r²SCAN predicts that the Sr-Pd-Sn compound Sr3Pd4Sn4 [Immm] has a Drude plasma energy ħΩ_p of 3.85 eV, an rms band velocity at the Fermi level of 5.77 ×10⁵ m/s, a ρ0λ product of 20.2 ×10⁻¹⁶ Ω m², a minimum unscreened plasma frequency of 2.38 eV, a maximum plasma frequency of 4.71 eV and a ρλ product along the best axis of 13.9 ×10⁻¹⁶ Ω m². r²SCAN gives Fe2Rh3 [C2/m] a Fe 3d projected DOS at the Fermi level (states/eV per Fe atom) of 0.85 and a Rh 4d projected DOS at the Fermi level (states/eV per Rh atom) of 0.87. r2SCAN shifted to the HSE06 gap predicts that KNa2HfF8 (potassium sodium hafnium fluoride) [P2/m] has a RI at 589 nm (6° from the c axis) of 1.38, a refractive index n along [010] at λ = 589 nm of 1.39 and a principal refractive index at 589 nm (axis close to the bc-plane normal) of 1.58. r²SCAN predicts that the Ba-Ca-Pd compound BaCa2Pd [Cmcm] has a Ba 5p orbital occupancy per atom of 6.0, a normalized first moment of the occupied Ba 5p projected density of states about EF of -14.25 eV, a Pd 4d orbital occupancy per atom of 9.7 and a normalized first moment of the occupied Pd 4d projected density of states about EF of -2.92 eV. r2SCAN+rVV10 predicts that CeSb3S6 [P2_1/m] has a theoretical Eg^dir of 0.13 eV and a theoretical band-gap energy (incl. SOC) of 0.07 eV. r²SCAN gives the Mg-Pd compound Mg3Pd2 [R-3] an imaginary part of the interband dielectric function at 3 eV of 6.2 and an imaginary part of the interband dielectric function at 5 eV of 3.4. HSE gives LiAlF4 (lithium aluminum fluoride) [P2_1/c] a theoretical Eg^dir of 10.20 eV and a theoretical band-gap energy (incl. SOC) of 10.20 eV. r²SCAN predicts that the Ta-Nb-Mo compound Ta2NbMo2 [C2/m] has a Ta 5d orbital occupancy per atom of 3.9, a normalized first moment of the occupied Ta 5d projected density of states about EF of -2.06 eV, a Nb 4d orbital occupancy per atom of 4.2, a normalized first moment of the occupied Nb 4d projected density of states about EF of -2.06 eV, a Mo 4d orbital occupancy per atom of 5.3 and a normalized first moment of the occupied Mo 4d projected density of states about EF of -2.10 eV. r²SCAN predicts that ordered Sr0.5Ca0.5Ni2Ge [P-6m2] has an imaginary part of the interband dielectric function at 3 eV of 6.1 and an imaginary part of the interband dielectric function at 5 eV of 4.9. r²SCAN gives BaBiTaO6 (barium bismuth tantalum oxide) [P-31c] an E_form of -2.34 eV atom⁻¹. r²SCAN predicts that PdAg2Zn3 [P4/mmm] has an imaginary part of the interband dielectric function at 3 eV of 7.0 and an imaginary part of the interband dielectric function at 5 eV of 4.4. r2SCAN+U shifted to the HSE06 gap gives Zn3MnO4 [I-42m] a theoretical absorption threshold measured from the band-gap energy of 0.03 eV, a lowest photon energy with direct absorption coefficient α_dir ≥ 10 μm⁻¹ of 3.67 eV, a direct contribution to the absorption coefficient at 589 nm of 5.3 per μm and a maximum theoretical PV efficiency for a 0.5-micrometer-thick absorber (direct absorption only) of 26.4 %.